Task: estimate the B3LYP-D4/C-PCM result for the TS of Sc–O bond cleavage by OH⁻ in water, for the ScCl₂(H₂O)–OSc(OH)₂(H₂O) cluster model of Sc₂O₃ (3 further explicit waters, etchant at 1 mol/L, hydrolysis; at this point: Sc-O breaks).
Answer: Sc-O bond distance (bond to the leaving group) 3.122 Å and magnitude of the imaginary wavenumber 82 cm^-1